Computed values

Formula	System	Method	Remark	Result
reaction of the OH⁻ anion with SiH₃–SnH₃ (model compound for SiGeSn) that cleaves the Si–Sn linkage in water	3 further explicit waters, etchant at 1 mol/L, associative path	DLPNO-CCSD(T)/CBS//B3LYP-D4 plus ωB97M-V/SMD solvation	this method missed its lab check	Gibbs energy barrier at 25 °C (largest rise from the reactants or any minimum reached first) 57.9 kJ/mol; log10 of the Eyring rate per bond in s⁻¹ (25 °C, 1 mol/L of etchant) 2.7
the aqueous cleavage of the Si-N bond of Si(NHSiH3)(OSiH3)(OH)-NHSiH3 (a cluster model of silicon oxynitride) by HF with H3O⁺	3 further explicit waters, etchant at 1 mol/L, its parts already together, an alternative to the lowest path found, associative path	r²SCAN-D4/SMD//B3LYP-D4	this method missed its lab check; rough, as a constrained structure stands in for a saddle; ωB97M-V's Si-N barriers are far below those from measured etch rates	Gibbs energy barrier at 25 °C (largest rise from the reactants or any minimum reached first) 32.1 kJ/mol
aqueous Si-O scission with the HF/H₃O⁺ pair as the etchant (SiF₃-OSiF₃ cluster for SiO₂)	3 further explicit waters, etchant at 1 mol/L, its parts already together, an alternative to the lowest path found, associative path	ωB97M-V/C-PCM//B3LYP-D4	this method missed its lab check	Gibbs energy barrier at 25 °C (largest rise from the reactants or any minimum reached first) 63.7 kJ/mol
Si–C bond cleavage in the SiC or SiCO cluster model Si(OH)F₂-CH₂SiH₃ by F⁻ in aqueous solution	3 further explicit waters, etchant at 1 mol/L, associative path	DLPNO-CCSD(T)/CBS//B3LYP-D4 plus ωB97M-V/SMD solvation	this method missed its lab check	Gibbs energy barrier at 25 °C (largest rise from the reactants or any minimum reached first) 148.2 kJ/mol; log10 of the Eyring rate per bond in s⁻¹ (25 °C, 1 mol/L of etchant) -13.2